Calculated properties

## excess boron atom in a-Ta<sub>2</sub>N, single supercell, highest transition state along the optimal percolating route, d(N) = 2.13 Å, d(Ta) = 2.15, 2.19, 2.26, 2.31, 2.63 Å, no ZPE
PBEsol on rescaled r2SCAN geometries results
remark: not checked against measurements; a site's energy may be too low, if the glass itself settled; a most stable site has a host atom moved to another place, and a lower one may have been missed; for H in metallic glasses such barriers are mostly above the measured ones; a learned potential made the glass
activation energy of the diffusion coefficient: 3.73 eV